Calculated properties

Crystal  Symmetry  Functional  Computed energy gap [eV]
Sn₇Ti₁₀  P3̄1m  HISS  0.00